First-principles data

Crystal	Symmetry	Case	Method	Total energy per atom referenced to zero strain [meV/atom]	Average in-plane normal stress (+ tensile, − compressive) [GPa]
RbLiCdO2	C2/m, #12	+3% (001) biaxial strain	MACE-MPA-0 (machine-learned potential)	8.415	2.543